* wurtzite gallium(III) nitride, W on the Ga site (W_Ga), net spin 0 μB at charge +3 and 1 μB at charge +2: HISS + one-dimensional multiphonon theory with HSE06 coupling (remark: other routes probably dominate; the repulsion is overstated; such values missed their lab check badly, and real capture can be far faster) hole-capture cross section of the +2 charge state at 300 K, direct multiphonon process 6.4e-24 cm²
* H2 on non-crystalline Si3N4 with surface densities of 4.3 NH2 and 4.3 NH per nm², coverage 0.86 per nm², intact: rev-vdW-DF2//r2SCAN+rVV10 (remark: not checked against measurements; one small patch, and a learned potential made the glass; the surface is metastable, as it has a lower form) ΔE_ads (negative means binding) -0.10 eV
* WSe2/Ga2Se3 heterobilayer with polar α-In2Se3-type Ga2Se3, 2×2 on √3×√3 cells, rotated by 30°, the polar layer strained to fit, the polar layer's dipole away from WSe2, which lies on its sixfold side: optB86b-vdW (remark: not checked against measurements) interlayer binding energy Eb 19.31 meV/Å^2, vdW gap d_vdW (atomic plane to atomic plane) 3.420 Å
* monolayer MoS2 with F_S substitutions at a density of 1.4 nm⁻², 1.40 nm² cell: HSE06//r2SCAN+rVV10 slab VBM vs. vacuum -5.60 eV, E_LUMO − E_vac of the slab -4.38 eV
* hexagonal cobalt [P6_3/mmc], isolated [2-1-10] nanowire with a diameter of 1.27 nm, made, 30 atoms per repeat, 300 K, current along the wire: r2SCAN on rescaled PBEsol geometries (remark: not checked against measurements; the k-mesh may miscount a channel) ballistic conductance 19.8 G₀, specific ballistic conductance Gb/A 1.19 ×10¹⁵ S/m², per-area ballistic conductance ratio (G/A)/(G/A)_bulk 1.12, ratio of electrical conductivity to that of the bulk for a common constant relaxation time 1.12, percentage of ballistic conductance carried by majority-spin electrons 50 %
* a-InGaZnO4 at a low density of 4.75 g/cm³, O atom (bonded to 2 In and 2 Zn; 2.98 Å from the defect) at an O vacancy (charge 0; the missing O was bonded to 2 In, 1 Ga and 1 Zn; nearest metals Ga at 2.0 Å, Zn at 2.5 Å, In at 2.6 Å, In at 2.9 Å and Zn at 3.3 Å): HSE06 on r2SCAN geometries (remark: such values missed their lab check; a learned potential made the glass; the sign means little, as η is near 1) nuclear quadrupole coupling constant C_Q of ¹⁷O -2.75 MHz
* unmodified WO3(001) in the monoclinic phase, ordered monolayer of the thiol C12H26S (R-SH → RS* + H*, R = dodecyl, H* on a surface anion), 1.84 molecules per nm², 1 per cell: BEEF-vdW on rev-vdW-DF2 geometries (remark: not checked against measurements; protons moved, so the layer isn't quite the equation's product) energy change per molecule on reaction of the gas with the uncoated surface (negative if energy is released) -1.26 eV
* hydrogenated amorphous silicon carbonitride (SiCN:H) with 39% H (modelled as Si36N22C28H54), reaction Si-CH3 + H2S → Si-SH + CH4 of one molecule with one Si-CH3 bond, at one 1.85 Å bond picked as typical, with the attacked Si bonded to 1 H, 2 N and 1 C, and the leaving C to 3 H and 1 Si at angles of 110°, 111° and 111° to the bond: rev-vdW-DF2 on r2SCAN+rVV10 geometries (remark: barely checked against measurements; the glass is a bond-switching model; probably about 0.2 eV too low, to judge by coupled cluster on molecules) ETS (vs. free gas + empty glass) 1.97 eV, activation barrier ΔE‡ referenced to the molecule's most stable precursor state at the bond 2.45 eV
* pristine TiN(100), dichlorobis(cyclopentadienyl)hafnium adsorbed, 1.16 nm² cell: transition-state theory on r2SCAN+rVV10 (remark: not checked against measurements) Arrhenius desorption activation energy of the intact molecule at 250 °C 1.25 eV, log₁₀ of the Arrhenius prefactor for desorption of the intact molecule, in s⁻¹, at 250 °C 17.4, log10 of the molecular desorption rate constant in s⁻¹ at 150 °C 2.4, log10 of the molecular desorption rate constant in s⁻¹ at 250 °C 5.3, log10 of the molecular desorption rate constant in s⁻¹ at 350 °C 7.2, log10 of the molecular desorption rate constant in s⁻¹ at 450 °C 8.6
* the aqueous cleavage of the Ge-H bond of GeH(SiH3)(OH)-H (a cluster model of SiGe) by F⁻, 3 further explicit waters, etchant at 1 mol/L, associative path: ωB97M-V/SMD//B3LYP-D4 (remark: this method missed its lab check) G_rel of the reactant complex (RC) at 25 °C, with the infinitely separated reactants set to zero 27.0 kJ/mol, Gibbs energy change from the separated reactants to the first intermediate (adduct) at 25 °C 43.4 kJ/mol, G_rel of intermediate 2 after bond scission and attachment of a new group to the center (25 °C, reference: separated reactants) 141.8 kJ/mol, ΔG(separated reactants → H-transfer TS3) at 25 °C 142.7 kJ/mol, Gibbs free energy change from the separated reactants to the product complex at 25 °C 26.2 kJ/mol
* theta-CuGa2: PBEsol + Boltzmann transport (remark: the same calculation in r2SCAN missed its lab check) phonon-limited electrical resistivity along a at 295 K 6.29 μΩ-cm, ρph along the c axis at 295 K 8.50 μΩ-cm, ρph,avg at 295 K (average over directions) 6.89 μΩ-cm
* amorphous SiO2 with 4.1 OH per nm², band of the Si-Cl stretch of Cl bonded to Si (mixed with the skeletal bend at SiH bonded to Cl and two O; one mode per cell) at the reacting site after the step O-SiHCl2* + H2O → O-SiHCl(OH)* + HCl (earlier: SiHCl3 binds at O-H and loses Cl as HCl), 1.5 nm² cell: DFT-PBEsol (remark: such values missed their lab check in r2SCAN+rVV10; one small patch, and a learned potential made the glass; the product may have lower forms; less sure, as it couples to atoms that were held) harmonic vibrational wavenumber ν̃ 500 cm^-1
* isolated neutral Mg–Cd diatomic system, lowest electronic state found, head-on collision, by centre-of-mass energy: scalar-relativistic Hartree-Fock (remark: not checked against measurements) distance of closest approach at 1000 eV 0.518 Å, distance of closest approach at 3000 eV 0.3473 Å
* AlN (wurtzite), Ca content 16.7% and Zr content 16.7% of cation sites, (0001) film at -3% biaxial strain, one quasi-random Al32Ca8Zr8N48 cell, single domain: r2SCAN+rVV10 (remark: this method missed its lab check) clamped-film piezoelectric coefficient d33,f along the film normal 3.86 pm/V
* amorphous oxide of Ga and Zn in the atomic ratio 1:1, Zn atom (bonded to 4 O; 3.74 Å from the defect) at an O vacancy holding one H (charge +1; as H on metal; the missing O was bonded to 1 Ga and 3 Zn; nearest metals Zn at 1.7 Å, Zn at 1.8 Å, Zn at 2.6 Å, Ga at 3.2 Å and Ga at 3.2 Å): LAK on r2SCAN geometries (remark: such values missed their lab check; a learned potential made the glass; includes a lasting rearrangement of the glass; the sign means little, as η is near 1) electric quadrupole interaction constant C_Q(⁶⁷Zn) -27.8 MHz
* gas-phase ion-pair process e⁻ + ScI2(OH) → ScI2⁺ + OH⁻ + e⁻: CCSD(T)//ωB97X-D3(BJ) (remark: not checked against measurements) reaction threshold energy from thermochemistry at 0 K 10.83 eV
* Si(001)-(2×1) slab with the remaining surface sites passivated by hydrogen, band of the rock of CH3 bonded to Si (mixed with the wag of SiH2 bonded to C and Ge; Si-C stretch of CH3 bonded to Si; the lower in wavenumber of 2 such; one mode per cell) at the reacting site after the step SiH3CH3(g) → SiH2CH3* + H* (at the two atoms of one dimer (bare Ge and bare Ge)), 2.4 nm² cell: rev-vdW-DF2 (remark: not checked against measurements; the product may have lower forms) IIR per cell (E ⊥ surface) 7.3 km/mol
* layered hexagonal (held flat) GaN with Ca on 4.17% of the cation sites and Nb on 2.08% of the cation sites, stress-free, one quasi-random Ga45Ca2NbN48 cell: HSE06 on r2SCAN+rVV10 geometries (remark: not checked against measurements) energy referenced to the wurtzite polymorph 427.4 meV per formula unit
* elementary step Mo(NO)* + * → Mo* + NO* on Mo(321): harmonic transition-state theory on RPBE//rev-vdW-DF2 base-10 logarithm of the per-site reverse rate constant in s⁻¹ at 300 °C and unit coverages 9.1
* reaction AlCpCl2* → AlCl2* + (Cp)* on Al/Ir-terminated IrAl(110): harmonic transition-state theory on optB88-vdW//rev-vdW-DF2 (remark: the same calculation in rev-vdW-DF2 missed its lab check on barriers) log10(kf/s⁻¹) at 200 °C 6.2, log10(kf/s⁻¹) at 300 °C 7.7, log10(kf/s⁻¹) at 400 °C 8.8, base-10 logarithm of the per-site reverse rate constant in s⁻¹ at 300 °C and unit coverages 6.6, log₁₀ of the surface reaction probability per collision from the gas phase at 300 °C 0.0
* individual Ru ad-atom on Ru(0001) whose topmost layer has one in four atoms replaced by Co: transition-state theory on RPBE with PBEsol's prefactor (remark: not checked against measurements; the added element's arrangement is assumed) k_hop per path along the easiest direction (T = 25 °C) 560 s⁻¹, k_hop per path along the easiest direction (T = 100 °C) 52000 s⁻¹, k_hop per path along the easiest direction (T = 250 °C) 9.2e+06 s⁻¹, k_hop per path along the easiest direction (T = 400 °C) 1.6e+08 s⁻¹
* HfO2:Mn (9.38 cat%) in the monoclinic P21/c phase with compensating V_O on 4.69% of sites, stress-free, one quasi-random Hf29Mn3O61 cell: DFT-PBEsol average low-frequency dielectric constant at constant strain 17.8, smallest principal component of the clamped static dielectric tensor 15.6, intermediate principal clamped static permittivity ε^S 18.5, highest principal static relative permittivity at constant strain 19.1
* PH* → H* + P* on Si-terminated Mo3Si(110): rev-vdW-DF2 breaking P-H bond distance at the TS 2.20 Å, ν_imag of the transition state (magnitude, slab frozen) 426 cm^-1, net atomic Bader charges summed over the adsorbate in the transition state -0.88 e, ZPE correction to Ea,fwd -0.06 eV
* monoclinic HfO2 [P21/c], Mo on Hf's site, net spin 1 μB at charge -3 and 0 μB at charge -4, in a metastable form at charge -3: DD-r2SCAN (remark: one charge is never the lowest (negative U)) (4-/3-) defect level above the top of the valence band 6.20 eV, (4-/3-) defect level below the bottom of the conduction band 0.38 eV
* gaseous AlBr3(SMe2)⁺, doublet, cation of: tribromo(dimethyl sulfide)aluminium: ωB97X-D3(BJ) highest Hirshfeld-partitioned spin population at a single Br center 0.49, Hirshfeld spin population on the dimethyl sulfide ligand 0.00
* unsupported ultrathin film of rutile-phase TiO2 (P42/mnm) consisting of 6 cation planes parallel to (100), 2×2 cell, with 3 HCl taken up on each face per 54 Å² cell: r2SCAN+rVV10 (remark: not checked against measurements; sensitive to the arrangement of H) mean M–(μ_3-O) bond distance on the face with the lower vacuum energy level 1.97 Å, average Bader charge QB of oxygen with 3 neighbouring cations at the face where the vacuum level is lower -1.18 e, avg. bond length of OH bound to 2 cations (lower-E_vac face) 1.95 Å, average partial charge (Bader) on OH attached to 2 cations on the face where the vacuum level is lower -0.57 e, ⟨d(H2O–cation)⟩ for H2O bound to 1 cation (lower-vacuum-level surface) 2.09 Å, ⟨q_Bader⟩ for H2O coordinated by 1 cation on the lower-E_vac surface 0.05 e
* a 3-atom Cu cluster on Si0.5Ge0.5(100)-(2×1), with one H on each dimer atom, lowest form found, unreacted with the surface: DFT-PBEsol (remark: the same calculation in r2SCAN+rVV10 missed its lab check; rests on an intact structure that is metastable against reacting with the surface; the flat form isn't level) ΔE per atom relative to bulk metal 1.27 eV, per-atom atomisation energy of the adsorbed cluster into gas-phase atoms, leaving the clean slab 2.81 eV
* gaseous GaF2, name: gallium difluoride: binary-encounter-Bethe (BEB) theory on Hartree-Fock orbitals with an ωB97M-V threshold (remark: not checked against measurements) energy of the electron-impact ionisation cross-section maximum 114 eV
* HfF4(100) with an extra HfF4 formula unit, reaction Hf* + F* + Al(CH3)3(g) → Hf(CH3)* + AlF(CH3)2(g) at the added Hf atom (originally bonded to 6 F), 1.52 nm² cell: HSE06-D3(BJ)//r2SCAN+rVV10 (remark: not checked against measurements) reaction energy of ligand uptake 0.18 eV
* slab model of the tetragonal Hf0.5Zr0.5O2 (112) surface (P42/nmc, free-standing, 8 cation layers), indexed on a 3.6 × 3.6 × 5.2 Å cell, Hf and Zr in alternate planes, with 3 × (O added as a peroxide) on each face per 37 Å² cell: one-shot HSE06 on r2SCAN+rVV10 orbitals and geometries (remark: not checked against measurements; it may have no barrier to the lower form; only metastable; the k-mesh can miss a band edge) EEA from the bulk CB edge on the high-vacuum-level side of the film 3.53 eV, bulk-based EA of the surface with the lower E_vac 3.28 eV
* MoO(HCl)(NH)Cl adsorbed on the Mo/N-terminated (001) surface of β-Mo2N: rev-vdW-DF2 (remark: this method missed its lab check; some starts fell apart, so it may be short-lived) formation energy relative to Mo(s), HCl(g), NH3(g), H2O(g) and H2(g) -3.35 eV
* gaseous SbBr, name: antimony monobromide: ωB97M-V without VV10//ωB97X-D3(BJ) (remark: not checked against measurements) rotationally averaged electronic polarisability in the static limit 9.71 Å^3